- trigonal InGaWO6 [P-31c]: PBEsol (remark: doubtful) hole effective mass (harmonic mean over directions) 2.048 m₀
- rhombohedral Sr2AgO2I [R-3m]: SOGGA hole effective mass (harmonic mean over directions) 0.649 m₀, G_VRH 18.31 GPa, Young's modulus (Voigt–Reuss–Hill average) 48.97 GPa, elastic constant C11 80.83 GPa, elastic constant C12 40.42 GPa
- tetragonal NaAlS2 [I-42d]: r²SCAN hole effective mass (harmonic mean over directions) 0.807 m₀
- CdZnSnO4 [Pmma], -3% uniaxial strain along [001], other dimensions held: r²SCAN (remark: doubtful) hole effective mass (harmonic mean over directions) 3.046 m₀
- tetragonal TiSiC2 [P-4m2]: vdW-DF2 hole effective mass (harmonic mean over directions) 1.310 m₀
- Al4CO4 [Cmc21], -1% biaxial strain in the (001) plane: HSE06 (remark: doubtful) hole effective mass (harmonic mean over directions) 5.214 m₀
- rhombohedral H6SeSBr2 [R3m], under biaxial strain of +0.5% in the (0001) plane: LDA (remark: doubtful) hole effective mass (harmonic mean over directions) 0.799 m₀
- CSe2 [P42/mnm]: TM (remark: doubtful) hole effective mass (harmonic mean over directions) 1.804 m₀